DFT (PBE) predicts that Mn2BiTiO6 (R3) has an electronic density of states near the Fermi level (within about 0.2 eV) of 0.405 states/eV per atom, a spin polarization near EF of -100 % and a maximum local spin moment of 4.627 Bohr magnetons. DFT (PBEsol) gives C54 TiSi2 (Fddd) a total DOS at the Fermi energy of 0.385 states/eV per atom.